Calculated properties

1. alpha-Ge, substitutional nitrogen paired with a lattice vacancy, C3v-symmetric defect of charge -3, computed at the measured unit-cell dimensions: RPBE N–Ge separation averaged over 3 neighbours of the defect's nitrogen atom (64-site supercell, single-k-point sampling) 1.977 Å